Within r²SCAN shifted to the HSE06 gap, Lu$_{2}$Si$_{2}$O$_{7}$ [P4$_{3}$2$_{1}$2, no. 96] is found to have an energy at which direct absorption first reaches 1 per micrometre of 7.21 eV, a calculated onset energy in excess of the band gap E$_{g}$ of 0.18 eV, an energy at which direct absorption first reaches 10 per micrometre of 7.89 eV, a direct absorption coefficient at 589 nm of 0.00 per μm and a limiting efficiency of a 0.5-micrometre-thick solar cell based on the direct absorption spectrum of 0.0 %.
Cs3Rb3VBr8 [R-3m] was studied in r²SCAN+U+rVV10 shifted to the HSE06 gap, where its energy at which direct absorption first reaches 1 per micrometre equals 5.27 eV, its calculated onset energy in excess of the band gap E$_{g}$ equals 1.74 eV, its energy at which direct absorption first reaches 10 per micrometre equals 5.70 eV, its direct absorption coefficient at 589 nm equals 0.00 per μm and its limiting efficiency of a 0.5-micrometre-thick solar cell based on the direct absorption spectrum equals 0.0 %.
KNaPaBr$_{6}$ [P-31c, no. 163] was studied in r²SCAN+rVV10 shifted to the HSE06 gap, where its energy at which direct absorption first reaches 1 per micrometre equals 4.75 eV, its calculated onset energy in excess of the band gap E$_{g}$ equals 1.34 eV, its energy at which direct absorption first reaches 10 per micrometre equals 5.86 eV, its direct absorption coefficient at 589 nm equals 0.00 per μm and its limiting efficiency of a 0.5-micrometre-thick solar cell based on the direct absorption spectrum equals 0.1 %.
CdMn$_{2}$(P$_{2}$O$_{7}$)$_{2}$ [P-1, no. 2] was studied in r²SCAN+U shifted to the HSE06 gap, where its energy at which direct absorption first reaches 1 per micrometre equals 3.40 eV, its calculated onset energy in excess of the band gap E$_{g}$ equals 0.13 eV, its energy at which direct absorption first reaches 10 per micrometre equals 4.30 eV, its direct absorption coefficient at 589 nm equals 0.00 per μm and its limiting efficiency of a 0.5-micrometre-thick solar cell based on the direct absorption spectrum equals 1.4 %.
KEuPO4 [Pnma] was studied in r²SCAN shifted to the HSE06 gap, where its energy at which direct absorption first reaches 1 per micrometre equals 4.12 eV, its calculated onset energy in excess of the band gap E$_{g}$ equals 0.73 eV, its energy at which direct absorption first reaches 10 per micrometre equals 4.68 eV, its direct absorption coefficient at 589 nm equals 0.00 per μm and its limiting efficiency of a 0.5-micrometre-thick solar cell based on the direct absorption spectrum equals 0.5 %.
C$_{8}$H$_{10}$N$_{6}$O$_{2}$ [P2$_{1}$/c, no. 14] was studied in r²SCAN+rVV10 shifted to the HSE06 gap, where its energy at which direct absorption first reaches 1 per micrometre equals 3.69 eV, its calculated onset energy in excess of the band gap E$_{g}$ equals 0.02 eV, its energy at which direct absorption first reaches 10 per micrometre equals 4.84 eV, its direct absorption coefficient at 589 nm equals 0.00 per μm and its limiting efficiency of a 0.5-micrometre-thick solar cell based on the direct absorption spectrum equals 0.5 %.
NH$_{4}$CaCl$_{3}$ [Pmc2$_{1}$, no. 26] was studied in r²SCAN shifted to the HSE06 gap, where its energy at which direct absorption first reaches 1 per micrometre equals 6.58 eV, its calculated onset energy in excess of the band gap E$_{g}$ equals 0.14 eV, its energy at which direct absorption first reaches 10 per micrometre equals 7.37 eV, its direct absorption coefficient at 589 nm equals 0.00 per μm and its limiting efficiency of a 0.5-micrometre-thick solar cell based on the direct absorption spectrum equals 0.0 %.
Within r²SCAN+rVV10 shifted to the HSE06 gap, Ba$_{6}$OSe$_{3}$S$_{2}$ [C2/m, no. 12] is found to have an energy at which direct absorption first reaches 1 per micrometre of 3.02 eV, a calculated onset energy in excess of the band gap E$_{g}$ of 0.25 eV, an energy at which direct absorption first reaches 10 per micrometre of 3.32 eV, a direct absorption coefficient at 589 nm of 0.00 per μm and a limiting efficiency of a 0.5-micrometre-thick solar cell based on the direct absorption spectrum of 4.2 %.
Ba$_{6}$Bi$_{2}$Al$_{12}$O$_{27}$ [R3, no. 146] was studied in r²SCAN shifted to the HSE06 gap with spin–orbit coupling, where its energy at which direct absorption first reaches 1 per micrometre equals 4.55 eV, its calculated onset energy in excess of the band gap E$_{g}$ equals 0.41 eV, its energy at which direct absorption first reaches 10 per micrometre equals 4.67 eV, its direct absorption coefficient at 589 nm equals 0.00 per μm and its limiting efficiency of a 0.5-micrometre-thick solar cell based on the direct absorption spectrum equals 0.0 %.
Within r²SCAN+U shifted to the HSE06 gap, Li$_{4}$CoRuO$_{6}$ [C2, no. 5] is found to have an energy at which direct absorption first reaches 1 per micrometre of 2.82 eV, a calculated onset energy in excess of the band gap E$_{g}$ of 0.06 eV, an energy at which direct absorption first reaches 10 per micrometre of 2.96 eV, a direct absorption coefficient at 589 nm of 0.00 per μm and a limiting efficiency of a 0.5-micrometre-thick solar cell based on the direct absorption spectrum of 6.5 %.
C$_{18}$H$_{13}$Br$_{3}$N$_{2}$O [P-1, no. 2] was studied in r²SCAN+rVV10 shifted to the HSE06 gap, where its energy at which direct absorption first reaches 1 per micrometre equals 3.35 eV, its calculated onset energy in excess of the band gap E$_{g}$ equals 0.07 eV, its energy at which direct absorption first reaches 10 per micrometre equals 3.38 eV, its direct absorption coefficient at 589 nm equals 0.00 per μm and its limiting efficiency of a 0.5-micrometre-thick solar cell based on the direct absorption spectrum equals 1.7 %.
Within r²SCAN shifted to the HSE06 gap, Sr$_{2}$(O$_{2}$)F$_{2}$ [C2/m, no. 12] is found to have an energy at which direct absorption first reaches 1 per micrometre of 6.02 eV, a calculated onset energy in excess of the band gap E$_{g}$ of 0.99 eV, an energy at which direct absorption first reaches 10 per micrometre of 7.42 eV, a direct absorption coefficient at 589 nm of 0.00 per μm and a limiting efficiency of a 0.5-micrometre-thick solar cell based on the direct absorption spectrum of 0.0 %.
C6H16GaNO [P21] was studied in r²SCAN+rVV10 shifted to the HSE06 gap, where its energy at which direct absorption first reaches 1 per micrometre equals 6.34 eV, its calculated onset energy in excess of the band gap E$_{g}$ equals 0.22 eV, its energy at which direct absorption first reaches 10 per micrometre equals 7.45 eV, its direct absorption coefficient at 589 nm equals 0.00 per μm and its limiting efficiency of a 0.5-micrometre-thick solar cell based on the direct absorption spectrum equals 0.0 %.
C$_{13}$H$_{10}$FNO [P2$_{1}$, no. 4] was studied in r²SCAN+rVV10 shifted to the HSE06 gap, where its energy at which direct absorption first reaches 1 per micrometre equals 3.77 eV, its calculated onset energy in excess of the band gap E$_{g}$ equals 0.17 eV, its energy at which direct absorption first reaches 10 per micrometre equals 3.81 eV, its direct absorption coefficient at 589 nm equals 0.00 per μm and its limiting efficiency of a 0.5-micrometre-thick solar cell based on the direct absorption spectrum equals 0.3 %.
Within r²SCAN+rVV10 shifted to the HSE06 gap, MgI$_{2}$·8H$_{2}$O [Cmce, no. 64] is found to have an energy at which direct absorption first reaches 1 per micrometre of 5.18 eV, a calculated onset energy in excess of the band gap E$_{g}$ of 0.14 eV, an energy at which direct absorption first reaches 10 per micrometre of 5.82 eV, a direct absorption coefficient at 589 nm of 0.00 per μm and a limiting efficiency of a 0.5-micrometre-thick solar cell based on the direct absorption spectrum of 0.0 %.
Within r²SCAN+rVV10 shifted to the HSE06 gap, C$_{31}$H$_{41}$ClCuN$_{5}$O [P1, no. 1] is found to have an energy at which direct absorption first reaches 1 per micrometre of 3.10 eV, a calculated onset energy in excess of the band gap E$_{g}$ of 0.02 eV, an energy at which direct absorption first reaches 10 per micrometre of 3.11 eV, a direct absorption coefficient at 589 nm of 0.00 per μm and a limiting efficiency of a 0.5-micrometre-thick solar cell based on the direct absorption spectrum of 2.6 %.
Within r²SCAN shifted to the HSE06 gap, PbReO$_{4}$I [Pmn2$_{1}$, no. 31] is found to have an energy at which direct absorption first reaches 1 per micrometre of 3.06 eV, a calculated onset energy in excess of the band gap E$_{g}$ of 0.01 eV, an energy at which direct absorption first reaches 10 per micrometre of 3.39 eV, a direct absorption coefficient at 589 nm of 0.00 per μm and a limiting efficiency of a 0.5-micrometre-thick solar cell based on the direct absorption spectrum of 3.9 %.
Within r²SCAN shifted to the HSE06 gap, Y3AgGeS7 [P63] is found to have an energy at which direct absorption first reaches 1 per micrometre of 3.25 eV, a calculated onset energy in excess of the band gap E$_{g}$ of 0.30 eV, an energy at which direct absorption first reaches 10 per micrometre of 3.68 eV, a direct absorption coefficient at 589 nm of 0.00 per μm and a limiting efficiency of a 0.5-micrometre-thick solar cell based on the direct absorption spectrum of 2.4 %.
Within r²SCAN+rVV10 shifted to the HSE06 gap, GaH2Br5 [P1] is found to have an energy at which direct absorption first reaches 1 per micrometre of 4.70 eV, a calculated onset energy in excess of the band gap E$_{g}$ of 0.04 eV, an energy at which direct absorption first reaches 10 per micrometre of 5.02 eV, a direct absorption coefficient at 589 nm of 0.00 per μm and a limiting efficiency of a 0.5-micrometre-thick solar cell based on the direct absorption spectrum of 0.0 %.
TlAlThS$_{4}$ [P2$_{1}$/m, no. 11] was studied in r²SCAN+rVV10 shifted to the HSE06 gap, where its energy at which direct absorption first reaches 1 per micrometre equals 3.50 eV, its calculated onset energy in excess of the band gap E$_{g}$ equals 0.44 eV, its energy at which direct absorption first reaches 10 per micrometre equals 4.10 eV, its direct absorption coefficient at 589 nm equals 0.00 per μm and its limiting efficiency of a 0.5-micrometre-thick solar cell based on the direct absorption spectrum equals 1.0 %.
SrPaCl6 [R-3] was studied in r²SCAN+rVV10 shifted to the HSE06 gap, where its energy at which direct absorption first reaches 1 per micrometre equals 4.76 eV, its calculated onset energy in excess of the band gap E$_{g}$ equals 1.39 eV, its energy at which direct absorption first reaches 10 per micrometre equals 6.56 eV, its direct absorption coefficient at 589 nm equals 0.00 per μm and its limiting efficiency of a 0.5-micrometre-thick solar cell based on the direct absorption spectrum equals 0.3 %.
CaGeSiO$_{5}$ [C2/c, no. 15] was studied in r²SCAN shifted to the HSE06 gap, where its energy at which direct absorption first reaches 1 per micrometre equals 6.23 eV, its calculated onset energy in excess of the band gap E$_{g}$ equals 0.50 eV, its energy at which direct absorption first reaches 10 per micrometre equals 7.01 eV, its direct absorption coefficient at 589 nm equals 0.00 per μm and its limiting efficiency of a 0.5-micrometre-thick solar cell based on the direct absorption spectrum equals 0.0 %.
Within r²SCAN+rVV10 shifted to the HSE06 gap, RbLi3Te2 [C2/m] is found to have an energy at which direct absorption first reaches 1 per micrometre of 3.34 eV, a calculated onset energy in excess of the band gap E$_{g}$ of 0.13 eV, an energy at which direct absorption first reaches 10 per micrometre of 3.85 eV, a direct absorption coefficient at 589 nm of 0.00 per μm and a limiting efficiency of a 0.5-micrometre-thick solar cell based on the direct absorption spectrum of 1.9 %.
CsAgTiO$_{3}$ [C2/c, no. 15] was studied in r²SCAN shifted to the HSE06 gap, where its energy at which direct absorption first reaches 1 per micrometre equals 4.48 eV, its calculated onset energy in excess of the band gap E$_{g}$ equals 1.21 eV, its energy at which direct absorption first reaches 10 per micrometre equals 5.05 eV, its direct absorption coefficient at 589 nm equals 0.00 per μm and its limiting efficiency of a 0.5-micrometre-thick solar cell based on the direct absorption spectrum equals 0.1 %.